## BaSrTi2O6 [Amm2], N substituting for O (site 3 of 3), 16.7% N
DFT (PBEsol) results
lattice constant a: 7.963 Å
lattice constant b: 5.596 Å
lattice constant c: 5.597 Å
mean distance from the doped site to its 2 nearest neighbours: 1.948 Å
change in volume per atom: 1.239 %

## CoNiSi2 [Pmc21]
r2SCAN meta-GGA results
remark: doubtful: it includes the strain energy of another functional's geometry
formation energy: -0.46 eV/atom

## LaScTiBiO6 [Pm]
DFT-LDA results
remark: doubtful: it includes the strain energy of another functional's geometry
energy of mixing from LaSc2BiO6 and LaTi2BiO6 in the Pmm2 structure: -12.52 meV/atom

## MoN [P63/mmc], O-on-N substitution (O_{N}), 1/16 substitution
DFT (PBE) results
density of states within about 0.4 eV of the Fermi level: 0.479 states/eV per atom

## LaYBi2Se4 [P4/mmm]
PET-OMat-S (machine-learned potential) results
highest zone-centre vibration of the computed cell: 160.4 cm⁻¹

## Pb2SSe [R-3m], neutral Se-on-S antisite, 28-atom cell
DFT (PBEsol) results
mean outward shift of the defect site's first shell of neighbours: 0.057 Å
largest shift of a host atom: 0.059 Å

## PtNiSi [F-43m]
DFT (PBEsol) results
density of states within about 0.2 eV of the Fermi level: 0.512 states/eV per atom
mean Fermi velocity: 5.676 10⁵ m/s
shear modulus (Hill average): 46.34 GPa
Young's modulus (Hill average): 129.5 GPa
elastic constant C11: 249.8 GPa
elastic constant C12: 189.2 GPa

## Ru2CoCuAl2 [P2/m]
LAK results
net magnetic moment: 0.38 μB/atom

## ordered ScAl0.5Ga0.5O3 [R3]
DFT (PBE) results
formation energy: -2.93 eV/atom

## ordered Ga0.5Al0.5N(010) surface [Pmc21], 5.4 Å thick film
DFT (PBEsol) results
ionization energy: 5.87 eV

## NiFe [P4/nmm], (110) surface, 5.3 Å film
DFT-LDA results
net magnetic moment: 1.75 μB/atom

## SnGeSb2Te5(010) surface [Cm], 6.1 Å thick film
HSE06 hybrid DFT results
calculated smallest direct gap: 0.896 eV

## ordered Sn0.5Ge0.5(11-20) surface [P3m1], 4.3-Å-thick slab passivated with hydrogen
DFT (PBEsol) results
distance between the film's outermost nuclei other than H: 2.375 Å
shortest distance between two atoms other than H: 2.434 Å

## Ba2LaSbO6(010) surface [C2/m], 6.1 Å thick film
DFT (PBEsol) results
electron affinity: 2.54 eV

## W3GeSi5(100) surface [Fmm2], 9.1 Å thick film
r2SCAN+SOC results
remark: doubtful: it includes the strain energy of another functional's geometry
surface energy: 2.25 J/m2

## BaTiO3 [Pm-3m], vanadium-on-Ti substitution, with 14.3% vanadium
DFT-LDA results
remark: doubtful: the moment doesn't fit the electron count, so bands are partly filled on this k-mesh
net spin moment of the cell: 0.739 μB
largest spin moment on one atom: 0.406 μB

## SnSi2O6 [C2], neutral Sn vacancy, 36-atom cell
DFT (PBEsol) results
net spin moment of the cell: 4 μB
largest spin moment on one atom: 0.612 μB

## CaMg2Sb2(10-11) surface [P-3m1], 10.6 Å thick film
PBE+D3 results
ionization energy: 4.88 eV

## ordered ZrGe0.5Si1.5(001) surface [C2/m], 14.9 Å thick film
PET-OMat-S (machine-learned potential) results
surface energy: 1.35 J/m2

## MoGeSi(100) surface [I4mm], 4.9 Å thick film
DFT-LDA results
remark: doubtful: it includes the strain energy of another functional's geometry
surface energy: 2.42 J/m2

## MnBi [P63/mmc], (10-10) surface, 11.0 Å film
DFT (PBEsol) results
density of states within about 0.2 eV of the Fermi level: 0.567 states/eV per atom
largest spin moment on one atom: 3.404 μB

## double perovskite La2CrFeO6 [R-3], neutral O-site vacancy (V_{O}), 30-atom supercell, elemental reference states
DFT (PBEsol) results
formation energy: 4.53 eV

## chalcopyrite LiInTe2
HSE06 hybrid DFT results
calculated band gap: 2.14 eV
measured: band gap 1.46 eV (chalcopyrite)

## LiHS [Pcca], neutral H-site vacancy (V_{H}) (site 2 of 2), 48 atoms/cell
DFT (PBE) results
net spin moment of the cell: 1 μB
largest spin moment on one atom: 0.408 μB